Calculations on polar orthorhombic (space group No. 29) HfO2 co-substituted with Al (12.5% of cation sites) and Ti (6.25% of cation sites) plus compensating O-site vacancies (3.12% of O sites) (zero pressure, single Hf26Al4Ti2O62 SQS realization, uniform (no nucleation or domain walls) switching via Pbcm with through-plane O displacement past the cations) with DFT-PBEsol (remark: not checked against measurements; the polar phase is strongly distorted) yield a switching barrier of 162.8 meV per formula unit, an energy of the reversed state relative to the start, with the dopants left in place of 34.1 meV per formula unit and a spontaneous polarization (half the charge switched along c) of 83.4 μC/cm².